Computed values

free-standing ZrO2 slab (parent phase: polar orthorhombic Pca21, orientation: (011), cation layers: 8), polar direction c, strained +1.5% along both in-plane directions, no surface passivation, sides designated by the polarization of the bulk-truncated slab
functional: r2SCAN+rVV10
remark: not checked against measurements; the film left that phase as it relaxed, and what it became depends on the search
excess normal force per unit width per face along the 5.35 Å cell edge (positive in tension): -4.82 N/m
surface excess stress per side of the slab, at right angles to the 5.35 Å cell axis (negative if compressive): 7.96 N/m
absolute in-plane excess shear stress per surface parallel to the 5.35 Å cell edge: 0.03 N/m